{"compound": "reaction MoCp(CO)2(NO)* → MoCp(CO)(NO)* + CO* on Mo(110) precovered with 4.6 H per nm²", "system": "1.75 nm² of surface per periodic cell", "method": "optB88-vdW//rev-vdW-DF2", "remark": "the same calculation in rev-vdW-DF2 missed its lab check on clean surfaces' barriers", "Ea from the adsorbed reactant [eV]": 0.53, "apparent activation barrier, referenced to the gas-phase reactant [eV]": -5.36, "ETS(covered) − ETS(clean), both relative to the gas phase [eV]": 0.06}
{"compound": "reaction Mo((CH3)3CN)2* → Mo((CH3)3CN)* + (CH3)3CN* on Si-terminated tetragonal MoSi2(112)", "method": "RPBE//rev-vdW-DF2", "remark": "the saddle has no imaginary mode on a rigid slab; a much lower path may exist", "Ea from the adsorbed reactant [eV]": 1.39}